DFT results

Compound & Case & Functional & Remark & log10 of the Eyring rate constant per bond (s⁻¹) at 80 °C and 1 M etchant \\
\hline
splitting of Ge(OGeH$_{3}$)(OH)$_{2}$-OGeH$_{3}$ (GeO$_{2}$ model cluster) at the Ge–O bond by H$_{2}$O$_{2}$ (its O–O bond remaining unbroken) under aqueous conditions & microsolvated by 3 extra waters, 1 mol/L etchant, associative route & PBE0-D3(BJ)/SMD//B3LYP-D4 & this method missed its lab check; the change with temperature is unreliable; a lower path may exist & 0.1 \\